InGaAlP3(11-20) slab [P3m1], 5.9 Å slab by DFT (PBEsol) -> EA 4.96 eV
Ge2BiSb3Te8 [Cm], atomically thin sheet, 1-layer slab by HSE06@PBE (remark: doubtful) -> EA 3.97 eV